Formula  System  Method  Remark  Result
C dangling bond (backed by three Si) with added H near the interface of nitrided SiO2 on the polar faces of 4H-SiC  1.0 Å into the 4H-SiC from interface 2, the C face, (000-1), of 4H-SiC against nitrided SiO2  r2SCAN meta-GGA  one site in one model; a lower structure may be missing; the same calculation in HSE06 missed its lab check  energy released on binding a free H atom, with the defect in charge state 0 both before and after 4.28 eV; energy gained on binding a free H atom with the Fermi level at the top of the 4H-SiC valence band 4.28 eV; binding energy relative to an isolated H atom with the Fermi level at midgap of 4H-SiC (positive = bound) 4.28 eV; H binding energy relative to the gas-phase atom (positive when bound, electron chemical potential at the 4H-SiC CBM) 3.00 eV
substitutional tungsten (W_Ga) with additional hydrogen near the a-SiO2/a-InGaZnO4 heterointerface  2.7 Å deep in a-InGaZnO4, measured from interface 1  HISS  one site in one model; includes a wider rearrangement of the stack; an unsure charge correction; the passivant doesn't stay bonded at the defect; its depth differs with its charge; not checked against measurements  dissociation energy for release of a free H atom, EF = E_VBM of a-InGaZnO4 6.06 eV; energy released on binding a free H atom, with the Fermi level at mid-gap of amorphous InGaZnO4 4.28 eV; dissociation energy for release of a free H atom, EF = E_CBM of a-InGaZnO4 2.51 eV